ordered K0.5Na0.5O in P6_3/mmc was studied in HSE06, where its magnetic moment equals 0.0 μB per atom.

Within r2SCAN, YbLuBeSi2 in Cmmm is found to have a volume of 18 Å³ per atom.

Ni2In in P6_3/mmc was studied in r2SCAN, where its density equals 9.38 g/cm³, its energy above competing phases equals 175 meV/atom, its cohesive energy equals 3.87 eV/atom and its states at Fermi level equals 0.77 per eV per atom.

Within r²SCAN+rVV10, YZnInS4 in Imma is found to have a formation energy of -1.3 eV per atom.

Ra3FeO5 in Ibam was studied in r2SCAN, where its density equals 8.01 g/cm³, its energy above competing phases equals -6 meV/atom and its cohesive energy equals 4.98 eV/atom.

Within r2SCAN, Yb3BiN in Pm-3m is found to have a bulk modulus of 68 GPa.

Mg3Cd2O5 in C2/m was studied in r²SCANh, where its calculated band gap equals 2.7 eV.

Within r²SCAN+D3, Rb3(BF4)(BH4)2 in Imm2 is found to have a density of 2.38 g/cm³ and an energy above competing phases of 15 meV/atom.

Within r2SCAN, LuNi4Sn in F-43m is found to have a shear modulus of 58.8 GPa and a Young's modulus of 157 GPa.

Within r2SCAN, Na2Ti2As2O in I4/mmm is found to have a largest atomic moment of 0.55 μB and a magnetisation of 0.00 T.

Ca2FeTiO6 in P2_1/c was studied in PBE, where its volume equals 11 Å³ per atom.

Ru3Rh4B3 in P6_3mc was studied in r2SCAN, where its formation energy equals -0.2 eV per atom.

Cu2MnGeTe4 in I-4 was studied in r2SCAN, where its density equals 5.70 g/cm³, its energy above competing phases equals 19 meV/atom and its cohesive energy equals 3.22 eV/atom.

CsPbO(CO3) in P1 was studied in r2SCAN, where its volume equals 17 Å³ per atom.

Within PBE, CsMgAs in P4/nmm is found to have a calculated least direct gap of 1.12 eV.

Within r2SCAN, Zr3Ni4Sb2As2 in I-42m is found to have a formation energy of -0.8 eV per atom.

EuGa2H8 in I-4 was studied in r2SCAN, where its largest atomic moment equals 6.70 μB, its magnetisation equals 0.59 T and its lead of parallel spins over the best other order equals 1 meV per magnetic atom.

Mn2NiBi2 in P6_3mc was studied in r2SCAN, where its volume equals 21 Å³ per atom.

Within HSE06, Cu2Ni2MnF10 in P4_2/mnm is found to have a calculated least direct gap of 2.85 eV and a density of 4.66 g/cm³.

Within r2SCAN, Gd2Th5O13 in P1 is found to have a volume of 15 Å³ per atom.

Within r2SCAN, Na3UF8 in I4/mmm is found to have a density of 4.84 g/cm³, an energy above competing phases of -29 meV/atom and a cohesive energy of 4.77 eV/atom.

Within HSE06, ordered Na0.5Li0.5GaTe2 in I-4 is found to have a calculated least direct gap of 2.49 eV.

TmPdSn in Pnma was studied in PBE, where its volume equals 22 Å³ per atom.

half-Heusler UNiSn was studied in r2SCAN, where its formation energy equals -0.4 eV per atom.